compound; space group; experimental value; functional; remark; result
CaLaRhPd; No. 5; -; DFT-PBEsol; doubtful: it relaxed to a cell whose proportions differ from the given one's by over 8%; volume 22.6 Å³/atom
KNO2; No. 5; KNO2 (phase not stated): static permittivity 25 (305 K); GAM; -; static relative permittivity 4.8
Cs4InF5; No. 79; -; DFT-r2SCAN; -; "density ρ 4.814 g/cc; mean NN distance 2.690 Å; a-axis lattice constant 9.152 Å; lattice constant c 6.107 Å; d_avg (In site to first-shell neighbours) 2.146 Å"
Li2GeS3; No. 9; -; DFT-PBEsol; -; volume 20.0 Å³/atom
chalcopyrite CuBS2; -; -; DFT (LDA); doubtful: it includes the strain energy of another functional's geometry; formation energy -0.50 eV atom⁻¹
Hf3Ni; No. 123; -; DFT-PBEsol; -; "second-order elastic constant C13 102.3 GPa; second-order elastic constant C33 172.5 GPa; second-order elastic constant C44 69.63 GPa; unscreened plasma energy averaged over polarisation directions 4.125 eV; ħω_p,ab 4.175 eV; c-axis Drude plasma frequency 4.023 eV"
ordered Na1.5Li0.5Te; No. 115; -; DFT-PBEsol; without LO-TO splitting; highest-frequency Γ mode without LO–TO splitting 262 1/cm
Fr2AuScBr2Cl4; I4/mmm; -; PET-MAD-S 1.6 (machine-learned potential); -; "second-order elastic constant C44 6.97 GPa; Poisson's ratio (Hill) 0.292"
Al3P2As; No. 156; -; DFT-PBEsol; -; bulk modulus K 82 GPa
Ti2Ge5C7; R3m; -; DFT-r2SCAN; without LO-TO splitting; highest-frequency Γ mode without LO–TO splitting 776 1/cm
InCu4Sn; No. 216; -; MVS; -; N(E) within ~0.2 eV of E_F 0.253 states/eV per atom
MgY2Li; No. 99; -; DFT-PBEsol; -; "lowest optical phonon frequency at Γ (imaginary shown as negative) 102.5 1/cm; basal-plane ρ_e-ph at 300 K 87.52 μΩ·cm; 300 K lattice-scattering resistivity along c 126.9 μΩ·cm; electron-phonon interaction constant lambda 0.932; mean free path of electrons at 300 K 1.748 nm"